Computed values

| compound | symmetry | functional | theoretical band gap [eV] |
|---|---|---|---|
| orthorhombic Sr2PdAuZn2 | Pmc21 | r2SCAN+D3(BJ) | 0.0 |